DFT results

Bi3SbS3Te3 in Cm, neutral Te-on-S antisite (next to 3 Bi and 3 Sb), 30-atom cell, from the pure elements
functional: rVV10
energy of formation: 0.81 eV

PuK₂Cl₆ in C2/m
functional: r²SCAN
calculated largest eigenvalue gap in the neighborhood of the Fermi level: 0.873 eV
calculated highest occupied to lowest unoccupied eigenvalue gap: 0.873 eV

TiZr₅N₆ in P-3m1, neutral interstitial O atom, 36 atoms/cell
functional: r²SCAN
maximum change in position of a host atom: 0.314 Å

BiAgCs₂Cl₆ in I4/m
functional: HSE06
remark: doubtful
harmonic average of the effective mass of holes over crystal directions: 0.403 m_0

Np in P4/nmm
functional: LDA+SOC
density of states N(E) averaged over approximately E_F ± 0.2 eV: 2.447 states/eV per atom

IrCu3 in R-3m
functional: PBEsol
density of states N(E) averaged over approximately E_F ± 0.2 eV: 0.567 states/eV per atom
G_VRH: 87.67 GPa
Young's modulus (Voigt–Reuss–Hill average): 231.5 GPa
stiffness matrix element C11: 383.8 GPa
stiffness matrix element C12: 161.7 GPa
stiffness matrix element C13: 129.2 GPa

InTlSe in C2/m
functional: TM
density of states N(E) averaged over approximately E_F ± 0.2 eV: 0.201 states/eV per atom

Al₃GaP₂As₂ in R3m, neutral P monovacancy (next to 3 Al and 1 Ga), relative to the pure elements, supercell of 32 atoms
functional: r2SCAN+D3(BJ)
energy of formation: 4.50 eV

In₂Ag₇Au₃ in P3m1, substitutional Zn on the Ag site (site 1 of 7), 1 out of 28
functional: HSE06
density of states N(E) averaged over approximately E_F ± 0.4 eV: 0.277 states/eV per atom

In₂ZnTi₉ in P4/mmm, neutral Ti monovacancy (site 2 of 4), 24 atoms/cell
functional: optB88-vdW
density of states N(E) averaged over approximately E_F ± 0.4 eV: 1.329 states/eV per atom

Ni₃PdCo₃ in I4mm
functional: WC
remark: doubtful: it includes the strain energy of another functional's geometry
formation energy from the elements: 0.05 eV per atom

RbCsH₂Br₃Cl in C2
functional: AM05
remark: doubtful: it includes the strain energy of another functional's geometry
enthalpy of mixing ΔH_mix from the I422 end members CsRbH₂Cl₄ and CsRbH₂Br₄: 1.617 meV atom⁻¹

InPt₄ in C2/c, substitutional Zn on the In site, 1 out of 6
functional: r²SCAN
density of states N(E) averaged over approximately E_F ± 0.4 eV: 0.593 states/eV per atom

CoMo₂W₂ in P1
functional: EAM (force field)
mean atomic volume: 15.3 A^3/atom

Zn₂MoHf₂ in Cmmm, (100)-oriented surface, slab thickness = 5.4 Å
functional: r²SCAN
surface energy σ: 1.88 J m⁻²

YAgS2 in P2/m, Cu substituting for Ag, 1 in 8
functional: HSE06
calculated largest eigenvalue gap in the neighborhood of the Fermi level: 2.688 eV
calculated highest occupied to lowest unoccupied eigenvalue gap: 2.688 eV